Within r2SCAN meta-GGA, Y$_{2}$NiPt$_{3}$Si$_{4}$ (#115) is found to have a formation energy from the elements of -1.09 eV per atom. La$_{5}$Zn$_{4}$In (#123) was studied in r2SCAN meta-GGA, where its nearest-neighbour bond length d(La–Zn) equals 3.24 Å and its nearest-neighbour bond length d(La–In) equals 3.44 Å. Within r2SCAN+U, RaCrF4 (I4/mcm) is found to have an average net Bader charge per Ra atom of 1.78 e, an average net Bader charge per Cr atom of 1.55 e and an average net Bader charge per F atom of -0.83 e. Within r2SCAN meta-GGA, Fe$_{3}$Se$_{4}$S$_{2}$ (#6) is found to have a bulk modulus B of 132 GPa.